[MACE-MPA-0 (machine-learned potential)] La5YAu4Zn2 in #107: VRH shear modulus G = 19.71 GPa, modulus of elasticity (Hill average) = 53.09 GPa, highest Γ-point phonon frequency of the simulation cell = 118.9 cm-1, mixing energy relative to Y3Au2Zn and La3Au2Zn in the P4/mmm structure = 7.180 meV atom⁻¹, isotropic Poisson ratio (VRH) = 0.346, isotropic aggregate VP = 3.063 km/s
[PET-MAD-S 1.6+D3(BJ) (machine-learned potential)] PSF3 in #31: VRH shear modulus G = 6.28 GPa, modulus of elasticity (Hill average) = 15.08 GPa, isotropic Poisson ratio (VRH) = 0.200